formula & space group & functional & modulus of rigidity (Hill average) [GPa] & aggregate Young's modulus Y (VRH) [GPa] & single-crystal elastic constant C11 [GPa] & single-crystal elastic constant C12 [GPa] & single-crystal elastic constant C13 [GPa] & single-crystal elastic constant C33 [GPa] \\
\hline
Nb4W2Mo3 & No. 164 & PET-OMat-S (machine-learned potential) & 71.92 & 194.9 & 313.9 & 173.2 & 184.5 & 305.1 \\
Fe6GaGe & No. 187 & PET-OMat-S (machine-learned potential) & 64.37 & 164.3 & 227.6 & 91.85 & 54.85 & 245.6 \\